Crystal  Symmetry  Functional  Mean atomic volume [Å³/atom]
K₄CaSi₂Se₂S₄  C2, no. 5  HSE  27
ScMoAs22Te12Se24  Pm  r2SCAN+rVV10  26